DFT results

* amorphous ZrF4, reaction Zr(acac)* + F* + Sn(acac)2(g) → Zr(acac)2* + SnF(acac)(g) at a top Zr atom (originally bonded to 6 F), 1.39 nm^2 surface supercell: HSE06-D3(BJ)//r2SCAN+rVV10 (remark: not checked against measurements; a state may be metastable; crowded by its periodic images; one site of one small amorphous model) ΔE of ligand uptake -0.73 eV
* (0001) surface of fluorinated α-Al2O3, 10.2 F atoms/nm², reaction Al(CH3)2* + F* + Al(CH3)3(g) → Al(CH3)3* + AlF(CH3)2(g) at a top Al atom (originally bonded to 3 F and 3 O), for a reconstructed variant of the surface, lateral cell area 1.37 nm²: RPBE//r2SCAN+rVV10 (remark: not checked against measurements; a state may be metastable; the starting site has a lower form; the surface has many rebuilt forms, and lower ones may exist) ΔE of ligand uptake 0.04 eV
* (01-12) surface of GaF3 with one extra GaF3 unit, reaction Ga(acac)* + F* + Hacac(g) → Ga(acac)2* + HF(g) at the added Ga atom (originally bonded to 6 F), 2.01 nm^2 surface supercell: rev-vdW-DF2//r2SCAN+rVV10 (remark: not checked against measurements; a state may be metastable) ΔE of ligand uptake -0.83 eV
* bare (110) surface of rutile TiO2, reaction Ti(HCOO)* + HCOOH(g) → Ti(HCOO)2* + H* (on O) at a top Ti atom (originally bonded to 5 O), 1.15 nm^2 surface supercell: r2SCAN+rVV10 (remark: not checked against measurements; a state may be metastable; sensitive to the slab's thickness) ΔE of ligand uptake -0.86 eV
* YF3(010) slab, reaction Y(NMe2)* + F* + HNMe2(g) → Y(NMe2)2* + HF(g) at a top Y atom (originally bonded to 8 F), 1.66 nm^2 surface supercell: rev-vdW-DF2//r2SCAN+rVV10 (remark: not checked against measurements; a state may be metastable) ΔE of ligand uptake 1.51 eV
* (010) surface of fluorinated β-Ga2O3, 11.6 F atoms/nm², reaction Ga(C2H5)* + F* + Zn(C2H5)2(g) → Ga(C2H5)2* + ZnF(C2H5)(g) at a top Ga atom (originally bonded to 3 F and 2 O), 1.37 nm^2 surface supercell: RPBE//r2SCAN+rVV10 (remark: not checked against measurements; a state may be metastable; the surface is metastable, as it has a lower form) ΔE of ligand uptake 0.36 eV
* InF3(01-12) slab, reaction In(OCH3)2* + F* + CH3OH(g) → In(OCH3)3* + HF(g) at a top In atom (originally bonded to 6 F), 1.17 nm^2 surface supercell: rev-vdW-DF2//r2SCAN+rVV10 (remark: not checked against measurements) ΔE of ligand uptake 0.29 eV
* BaF2(111), reaction Ba* + F* + HI(g) → BaI* + HF(g) at a top Ba atom (originally bonded to 7 F), 1.48 nm² cell: ωB97M-V//r2SCAN+rVV10 (remark: not checked against measurements) ΔE of ligand uptake -0.42 eV
* chlorinated m-HfO2(-111) with 9.2 Cl/nm², reaction Hf(Me2amd)2* + Cl* + H(Me2amd)(g) → Hf(Me2amd)3* + HCl(g) (Me2amd = N,N'-dimethylacetamidinate) at a top Hf atom (originally bonded to 4 O and 3 Cl), 1.31 nm^2 surface supercell: rev-vdW-DF2//r2SCAN+rVV10 (remark: not checked against measurements; includes the strain of a crowded layer; may include a rearrangement of the surface) ΔE of ligand uptake 0.32 eV
* Mo(110) with an adatom, reaction Mo(CO)* + CO(g) → Mo(CO)2* at the added Mo atom (originally bonded to 4 Mo), 1.75 nm² cell: rev-vdW-DF2//r2SCAN+rVV10 (remark: not checked against measurements; a state may be metastable) ΔE of ligand uptake -2.52 eV
* α-AlF3(01-12) at the pentacoordinated surface site, reaction AlI* + F* + SiI4(g) → AlI2* + SiFI3(g) at a top Al atom (originally bonded to 5 F), 1.92 nm^2 surface supercell: rev-vdW-DF2//r2SCAN+rVV10 (remark: not checked against measurements; a state may be metastable) ΔE of ligand uptake 0.74 eV
* NiCl2(10-14), reaction Ni(OiPr)* + Cl* + iPrOH(g) → Ni(OiPr)2* + HCl(g) at a top Ni atom (originally bonded to 5 Cl), 1.44 nm² cell: ωB97M-V//r2SCAN+rVV10 (remark: not checked against measurements) ΔE of ligand uptake 0.63 eV
* clean wurtzite ZnO(10-10) surface, reaction ZnCl2* + PMe3(g) → ZnCl2(PMe3)* at a top Zn atom (originally bonded to 3 O), 1.34 nm^2 surface supercell: r2SCAN+rVV10 (remark: not checked against measurements; a state may be metastable) ΔE of ligand uptake -1.45 eV
* MgF2(110) slab, reaction Mg(acac)* + F* + Hacac(g) → Mg(acac)2* + HF(g) at a top Mg atom (originally bonded to 5 F), 1.58 nm^2 surface supercell: ωB97M-V//r2SCAN+rVV10 (remark: not checked against measurements; a state may be metastable) ΔE of ligand uptake 0.08 eV
* amorphous HfF4, reaction Hf* + CO(g) → Hf(CO)* at a top Hf atom (originally bonded to 6 F), 1.39 nm^2 surface supercell: r2SCAN+rVV10 (remark: not checked against measurements; one site of one small amorphous model) ΔE of ligand uptake -0.57 eV
* CuCl2(001) slab, reaction Cu(NH3)* + NH3(g) → Cu(NH3)2* at a top Cu atom (originally bonded to 4 Cl), 1.67 nm^2 surface supercell: r2SCAN+rVV10 (remark: not checked against measurements; a lower magnetic state may exist; a state may be metastable) ΔE of ligand uptake -0.63 eV
* ScF3(100) at its fivefold site, reaction Sc(CH3)* + F* + CH4(g) → Sc(CH3)2* + HF(g) at a top Sc atom (originally bonded to 5 F), 1.62 nm² cell: RPBE//r2SCAN+rVV10 (remark: not checked against measurements; a state may be metastable) ΔE of ligand uptake 3.10 eV
* HfF4(100) slab, reaction Hf(C2H5)* + F* + Zn(C2H5)2(g) → Hf(C2H5)2* + ZnF(C2H5)(g) at a top Hf atom (originally bonded to 6 F), 1.52 nm^2 surface supercell: HSE06-D3(BJ)//r2SCAN+rVV10 (remark: not checked against measurements) ΔE of ligand uptake 1.50 eV
* Ru(0001) with an adatom, reaction Ru* + HCOOH(g) → Ru(HCOO)* + 0.5 H2(g) at the added Ru atom (originally bonded to 3 Ru), 1.57 nm² cell: r2SCAN+rVV10 (remark: not checked against measurements; its electronic state is in doubt) ΔE of ligand uptake -1.56 eV
* pristine monoclinic HfO2(-111), reaction Hf(acnac)2* + Hacnac(g) → Hf(acnac)3* + H* (on O) (acnac = 4-iminopent-2-en-2-olate) at a top Hf atom (originally bonded to 6 O), 1.31 nm^2 surface supercell: rev-vdW-DF2//r2SCAN+rVV10 (remark: not checked against measurements; a state may be metastable; crowded by its periodic images; the last uptake includes an O atom's return to its site) ΔE of ligand uptake -0.50 eV
* MgCl2(10-14) slab, reaction Mg(OiPr)* + Cl* + iPrOH(g) → Mg(OiPr)2* + HCl(g) at a top Mg atom (originally bonded to 5 Cl), 1.56 nm^2 surface supercell: RPBE//r2SCAN+rVV10 (remark: not checked against measurements) ΔE of ligand uptake 0.81 eV
* β-Si3N4(0001) at a coverage of 6.0 F nm⁻² plus 6.0 NH nm⁻², reaction Si* + F* + SiI4(g) → SiI* + SiFI3(g) at a top Si atom (originally bonded to 3 N and 1 F), 1.50 nm^2 surface supercell: HSE06-D3(BJ)//r2SCAN+rVV10 (remark: not checked against measurements) ΔE of ligand uptake 0.21 eV
* SrF2(111), reaction Sr* + F* + SiH4(g) → SrH* + SiH3F(g) at a top Sr atom (originally bonded to 7 F), 1.29 nm² cell: rev-vdW-DF2//r2SCAN+rVV10 (remark: not checked against measurements) ΔE of ligand uptake 1.34 eV
* bare alpha-Fe2O3(01-12), reaction Fe* + Hacac(g) → Fe(acac)* + H* (on O) at a top Fe atom (originally bonded to 5 O), 1.35 nm^2 surface supercell: r2SCAN+rVV10 (remark: not checked against measurements) ΔE of ligand uptake -2.18 eV